Formula, Case, Method, "Mean in-plane stress at the peak normal stress, tension positive [GPa]", in-plane shear stress on the boundary at peak normal stress [GPa]
P replacing Cu at the Σ5 [001](210) symmetrical tilt boundary of fcc Cu, "30-site bicrystal (narrowest width 3.6 Å, GBs 12 Å apart) with one P per 0.14 nm² of GB, stretched normal to the GB plane at 0 K with the lateral cell vectors frozen", DFT (r2SCAN), 7.8, 0.0